First-principles data

With r2SCAN+rVV10, we obtain for GaMe3 adsorbed on bare rutile SnO2(110) (non-dissociative adsorption, θ = 0.78 nm⁻²) (remark: at best metastable, as a reacted form is lower in r2SCAN+rVV10) a Bader charge on the adsorbate (net, positive for electron loss) of 0.20 e and a shift in the local vacuum level above the surface upon adsorption of -1.11 eV.